Calculated properties

Li8Zr5S14 (C2/m)
functional: r2SCAN
electronic permittivity: 7.20
lowest optical vibration at Γ: 42 cm⁻¹
highest vibration at Γ, with the longitudinal shift: 432 cm⁻¹
mean frequency of the polar vibrations: 83 cm⁻¹

orthorhombic MgSe2O5 (magnesium diselenite) (Pbcn)
functional: HSE06
electronic permittivity: 3.25
lowest optical vibration at Γ: 58 cm⁻¹
highest vibration at Γ, with the longitudinal shift: 939 cm⁻¹

orthorhombic Li3CuO2 (Ibam)
functional: r2SCAN
electronic permittivity: 4.08
lowest optical vibration: 153 cm⁻¹
highest vibration at Γ, with the longitudinal shift: 729 cm⁻¹
frequency of Li in step with its own copies: 430 cm⁻¹

rhombohedral ScInF6 (R-3)
functional: r2SCAN
electronic permittivity: 2.16
lowest optical vibration at Γ: 86 cm⁻¹
highest vibration at Γ, with the longitudinal shift: 641 cm⁻¹

tetragonal KMgP (P4/nmm)
functional: r2SCAN
electronic permittivity: 5.34
lowest optical vibration at Γ: 108 cm⁻¹
highest vibration at Γ, with the longitudinal shift: 365 cm⁻¹
lowest polar vibration: 115 cm⁻¹
static birefringence: 0.45

orthorhombic Sr(SCN)2 (strontium thiocyanate) (Pnnm)
functional: PBEsol
electronic permittivity: 3.39
lowest optical vibration at Γ: -18 cm⁻¹
highest vibration at Γ, with the longitudinal shift: 2105 cm⁻¹

trigonal Na2SO3 (disodium sulfite) (P-3)
functional: r2SCAN
electronic permittivity: 2.44
lowest optical vibration: 90 cm⁻¹
highest vibration at Γ, with the longitudinal shift: 1041 cm⁻¹
polar coupling factor 1/ε∞ − 1/ε0: 0.251

rhombohedral BaCaNCl (R3m)
functional: r2SCAN
electronic permittivity: 4.80

BiB2O4F (P32)
functional: HSE06
electronic permittivity: 3.44
lowest optical vibration at Γ: 83 cm⁻¹
highest vibration at Γ, with the longitudinal shift: 1186 cm⁻¹

monoclinic Rb4K6Tl5Cl15 (C2/m)
functional: r2SCAN
electronic permittivity: 3.24

BeThO3 (P21)
functional: r2SCAN
electronic permittivity: 3.98

monoclinic LiBO2 (lithium metaborate) (P21/c)
functional: r2SCAN
electronic permittivity: 2.50
lowest optical vibration: 102 cm⁻¹
highest vibration at Γ, with the longitudinal shift: 1603 cm⁻¹
polar coupling factor 1/ε∞ − 1/ε0: 0.205

orthorhombic Be7SiN6 (Pmn21)
functional: PBEsol
electronic permittivity: 4.71
lowest optical vibration at Γ: 152 cm⁻¹
highest vibration at Γ, with the longitudinal shift: 1099 cm⁻¹
width of negative permittivity between 770 and 1250 cm⁻¹: 112 cm⁻¹

monoclinic RbNbMoO6 (Cc)
functional: r2SCAN
electronic permittivity: 4.41
lowest optical vibration: 47 cm⁻¹
highest vibration at Γ, with the longitudinal shift: 956 cm⁻¹
largest principal refractive index: 2.15
largest principal Born charge of Mo: 9.51 e

CsLu2F7 (Cmmm)
functional: r2SCAN
electronic permittivity: 2.25
lowest optical vibration at Γ: 52 cm⁻¹
highest vibration at Γ, with the longitudinal shift: 517 cm⁻¹

trigonal thallous molybdate
functional: r2SCAN
electronic permittivity: 4.41

monoclinic LaBr4O2(ClO2) (Pc)
functional: r2SCAN
electronic permittivity: 4.65

NbO2Cl (P21/m)
functional: r2SCAN
electronic permittivity: 3.93

tetragonal BaPb2IF5 (P4/nmm)
functional: r2SCAN
electronic permittivity: 3.83
lowest optical vibration: 33 cm⁻¹
top vibration frequency: 373 cm⁻¹

RbYMo2O8 (Pbcn)
functional: r2SCAN
electronic permittivity: 3.23
lowest optical vibration at Γ: 15 cm⁻¹
highest vibration at Γ, with the longitudinal shift: 968 cm⁻¹

hexagonal Na2Zr(O2)3 (P-62m)
functional: r2SCAN
electronic permittivity: 2.57
lowest optical vibration: -153 cm⁻¹
highest vibration at Γ, with the longitudinal shift: 875 cm⁻¹

KNbMoO6 (Cc)
functional: r2SCAN
electronic permittivity: 4.20
lowest optical vibration: 56 cm⁻¹
highest vibration at Γ, with the longitudinal shift: 969 cm⁻¹
largest principal refractive index: 2.11
largest principal Born charge of Nb: 10.66 e

monoclinic KNbWO6 (Cc)
functional: r2SCAN
electronic permittivity: 4.27
lowest optical vibration: 35 cm⁻¹
highest vibration at Γ, with the longitudinal shift: 974 cm⁻¹
largest principal refractive index: 2.12
largest principal Born charge of Nb: 10.95 e

KNaB2O4 (P1)
functional: r2SCAN
electronic permittivity: 2.33
lowest optical vibration: 69 cm⁻¹
highest vibration at Γ, with the longitudinal shift: 1561 cm⁻¹
polar coupling factor 1/ε∞ − 1/ε0: 0.274